Calculated properties

tetragonal Sr₂HgH₆ (I4/mmm, No. 139) by PET-OMAD-S (machine-learned potential) → modulus of rigidity (Hill average) 19.88 GPa, VRH-averaged elastic modulus E 50.97 GPa, c11 74.74 GPa, c12 9.56 GPa, c13 30.53 GPa, c33 59.83 GPa
cubic TiN (Fm3̄m, No. 225), fixed ScN cell by PET-OMat-S (machine-learned potential) → modulus of rigidity (Hill average) 88.82 GPa, VRH-averaged elastic modulus E 217.8 GPa, c11 197.3 GPa, c12 100.1 GPa, c44 132.9 GPa, νH 0.226; vs observed: unstrained TiN (Fm-3m): shear modulus 210 GPa (polycrystal, 298 K), Young's modulus 350 GPa, Poisson's ratio 0.222 (ceramic, hot isostatically pressed at 180 MPa, about 99.3% dense, vibrating discs); unstrained TiN (cubic, Fm-3m): C11 625 GPa, C12 165 GPa, C44 163 GPa